First-principles data

With r2SCAN, we obtain for a neutral tin antisite on the selenium site (Sn_Se) (next to 1 Pt and 2 Sn) in a sheet of Sn2ZrPtS4Se4 (36-atom supercell) a vertical height h between the lowest and highest atoms of 4.092 Å, a mean outward displacement of first-shell atoms from the defect site of -0.020 Å and a maximum atomic displacement in the host lattice of 0.611 Å.